Calculated properties

Experimentally, BN (cubic, F-43m) has an electron affinity of -0.3 eV. r²SCAN predicts that a two-dimensional crystal of boron nitride in No. 42 (2-layer stack) has an EA of 1.29 eV.

PBEsol predicts that Sc$_2$InN$_3$(110) surface in No. 139 (d$_{slab}$ = 9.1 Å) has an EA of 2.95 eV.